Computed values

orthorhombic HfBa$_2$OS$_3$ (No. 71); HSE06; maximum first-shell O–neighbour separation r$_{max}$: 2.057 angstrom
monoclinic lanthanum zirconium oxide (No. 12), +1.5% equibiaxial strain in (001); HSE06; maximum first-shell O–neighbour separation r$_{max}$: 2.032 angstrom; lattice strain Δd/d$_0$ of the (001) planes: -1.944 %
Li2O (Pnma), at 8 GPa; HSE06; maximum first-shell O–neighbour separation r$_{max}$: 2.036 angstrom; relative change in volume ΔV/V$_0$: -7.613 %
monoclinic Nb$_{12}$O$_{29}$, +1.6% equibiaxial strain in (100); r²SCAN; maximum first-shell O–neighbour separation r$_{max}$: 2.414 angstrom; lattice strain Δd/d$_0$ of the (100) planes: -1.480 %